Computed values

crystal & space group & case & method & remark & result \\
\hline
α-quartz silicon dioxide & P3221 & Au at the Si position, net spin 2 μB at charge +1 and 1 μB at charge 0 & HSE06 + one-dimensional multiphonon theory & such values missed their lab check badly, and real capture can be far faster & hole trapping cross-section at 300 K, direct multiphonon mechanism, trap charge 0 before capture 8.8e-15 cm²; hole trapping cross-section at 150 K, direct multiphonon mechanism, trap charge 0 before capture 1.3e-14 cm²; hole trapping cross-section at 450 K, direct multiphonon mechanism, trap charge 0 before capture 6.6e-15 cm²; hole capture coefficient C_p at 300 K by direct multiphonon capture, initial charge state 0 5e-08 cm³/s; thermal activation energy of σ_p near 300 K, hole capture by the defect in charge state 0 -0.02 eV \\
iridium (Ir) & Fm-3m & freestanding [111]-oriented nanowire, 0.92 nm in diameter,, 31 atoms per repeat & PBEsol on rescaled r2SCAN geometries & not checked against measurements & E − E_bulk per atom at 0 K 1.403 eV per atom; (E − E_bulk)/A at 0 K (A the nominal surface area) 3.65 J/m² \\
I atom adsorbed on the Al/Rh-terminated (110) surface of RhAl & - & - & r2SCAN+rVV10//rev-vdW-DF2 & the same calculation in rev-vdW-DF2 missed its lab check on binding energies & ΔG of adsorption at 200 °C and a pressure of 10 Pa, harmonic adsorbate model -2.29 eV; ΔG of adsorption at 300 °C and a pressure of 10 Pa, harmonic adsorbate model -2.08 eV; ΔG of adsorption at 400 °C and a pressure of 10 Pa, harmonic adsorbate model -1.88 eV \\
clean RuAl(110) surface & - & surface Al atom (bonded to 6 Ru and 3 Al, and to N of the adsorbate; 0.2 Å above the adsorbate-free surface's top heavy atom) beside intact adsorbed ZrCp(NMe2)3, coverage 1.00 per nm² & PBEsol ΔSCF on r2SCAN+rVV10 geometries & its lab check passed, but had no case like this; its calibration, in a metal, may not carry over & BE(Al 2p3/2) relative to the Fermi edge with single-line experimental calibration 72.28 eV \\
low-density a-InGaZnO4 (ρ = 4.75 g/cm³) & - & In atom (bonded to 5 O; 2.88 Å from the defect) at an O vacancy (charge +2; the missing O was bonded to 3 In; nearest metals In at 2.4 Å, In at 2.6 Å, In at 2.9 Å, Zn at 3.1 Å and In at 4.0 Å) & r²SCAN & such values missed their lab check, which had only other elements; a learned potential made the glass & indium-115 quadrupolar coupling C_Q 412 MHz; asymmetry parameter of the nuclear quadrupole interaction 0.16 \\
hexagonal La2O3 & P-3m1 & Ni on La's site, in its lowest form at each charge & HSE06 & the supercell may bias an open shell's anisotropy; not checked against measurements & shift of the defect formation energy on -1.5% hydrostatic volume change, q = -2, Fermi level pinned at the valence band maximum 39 meV; shift of the defect formation energy on +1.5% hydrostatic volume change, q = -2, Fermi level pinned at the valence band maximum -60 meV; change in defect formation energy at -2% biaxial strain in the (001) plane for charge state -2, with the Fermi level at the VBM 74 meV; change in defect formation energy at +2% biaxial strain in the (001) plane for charge state -2, with the Fermi level at the VBM -418 meV; ΔE_form (-1% strain, uniaxial stress ∥ [100], q = -2, E_F at VBM, most stable orientation) -70 meV; ΔE_form (+1% strain, uniaxial stress ∥ [100], q = -2, E_F at VBM, most stable orientation) -72 meV \\
amorphous indium-zinc oxide (1:3 In:Zn) & - & O atom (bonded to 1 In and 3 Zn; 3.71 Å from the defect) at an O vacancy (charge 0; the missing O was bonded to 2 In and 2 Zn; nearest metals In at 1.4 Å, Zn at 2.1 Å, In at 2.7 Å, Zn at 3.2 Å and Zn at 3.3 Å) & r²SCAN & not checked against measurements; a learned potential made the glass; includes a lasting rearrangement of the glass; with the core hole its sign may differ & O 1s binding energy shift in the initial-state approximation, relative to the O mean in the pristine film 0.29 eV; ΔE_B(O 1s, initial state) with respect to the same site in the defect-free cell 0.23 eV \\
reaction of the adsorbed tetramethylethylenediamine complex Ni(tmeda)Cl2 with adsorbed AlH3 to yield the adsorbates Ni(tmeda)Cl and AlH3Cl on NiAl(110) terminated by aluminum and nickel & - & tmeda: tetramethylethylenediamine & RPBE//rev-vdW-DF2 & this method puts whole depositions too far uphill & ΔE of reaction with adsorbates at infinite separation -1.35 eV \\